Simulation summary

Na [Im-3m] by GGA-PBEsol => crystal density 1.065 g/cm^3, average nearest-neighbor distance 3.598 angstrom, unit-cell parameter a 4.155 angstrom, avg. NN distance at the Na site (8 neighbors) 3.598 angstrom; vs measured: density = 0.97 g/cm³ (at STP), a = 4.29 Å (cubic)
HfZn2Al [P4/mmm] by GGA-PBEsol => crystal density 8.799 g/cm^3, average nearest-neighbor distance 2.815 angstrom, unit-cell parameter a 3.980 angstrom, cell length c 4.005 angstrom, avg. NN distance at the Al site (12 neighbors) 2.820 angstrom
hcp Pd by GGA-PBEsol => crystal density 12.10 g/cm^3, average nearest-neighbor distance 2.720 angstrom, unit-cell parameter a 2.720 angstrom, cell length c 4.559 angstrom, avg. NN distance at the Pd site (12 neighbors) 2.744 angstrom; vs measured: Pd (Fm-3m): density = 12.023 g/cm³ (296 K, annealed)
HfSn4S10 [P-3m1] by PBE+D3(BJ) => crystal density 4.828 g/cm^3, average nearest-neighbor distance 2.572 angstrom, unit-cell parameter a 3.652 angstrom, cell length c 28.99 angstrom, avg. NN distance at the Hf site (6 neighbors) 2.548 angstrom
Mg2AuAgZn2 [P-6m2] by GGA-PBE => crystal density 7.579 g/cm^3, average nearest-neighbor distance 2.731 angstrom, unit-cell parameter a 4.527 angstrom, cell length c 5.977 angstrom, avg. NN distance at the Mg site (14 neighbors) 3.008 angstrom
CuBiCl4 [C2/m] by PBE+D3(BJ) => crystal density 4.511 g/cm^3, average nearest-neighbor distance 2.622 angstrom, unit-cell parameter a 11.96 angstrom, b lattice parameter 3.826 angstrom, cell length c 6.709 angstrom, lattice parameter β (conventional cell) 96.52 degrees
Zn4InScO7 [P63/mmc] by GGA-PBE => crystal density 5.328 g/cm^3, average nearest-neighbor distance 2.008 angstrom, unit-cell parameter a 3.376 angstrom, cell length c 33.67 angstrom, avg. NN distance at the Sc site (5 neighbors) 2.028 angstrom
Ga2Al3N4As [R3m] by GGA-PBE => crystal density 4.369 g/cm^3, average nearest-neighbor distance 1.982 angstrom, unit-cell parameter a 3.107 angstrom, cell length c 47.91 angstrom, avg. NN distance at the N site (4 neighbors) 1.919 angstrom
TiO2 [P3_221] by GGA-PBEsol => crystal density 2.244 g/cm^3, average nearest-neighbor distance 1.808 angstrom, unit-cell parameter a 5.712 angstrom, cell length c 6.273 angstrom, avg. NN distance at the Ti site (4 neighbors) 1.808 angstrom; vs measured: TiO2 (rutile, P42/mnm): density = 4.25 g/cm³
Ga5AlAs5P [P3m1] by GGA-PBEsol => crystal density 4.861 g/cm^3, average nearest-neighbor distance 2.424 angstrom, unit-cell parameter a 3.964 angstrom, cell length c 19.61 angstrom, avg. NN distance at the P site (4 neighbors) 2.397 angstrom
ordered Ba0.5Ca0.5SnO3 [P4/mmm] by GGA-PBE => crystal density 6.040 g/cm^3, average nearest-neighbor distance 2.219 angstrom, unit-cell parameter a 4.127 angstrom, cell length c 8.246 angstrom, avg. NN distance at the Sn site (6 neighbors) 2.063 angstrom
ordered Ca0.5Sr0.5HfO3 [Amm2] by GGA-PBEsol => crystal density 7.044 g/cm^3, average nearest-neighbor distance 2.107 angstrom, unit-cell parameter a 8.140 angstrom, b lattice parameter 5.738 angstrom, cell length c 5.861 angstrom, avg. NN distance at the Hf site (6 neighbors) 2.052 angstrom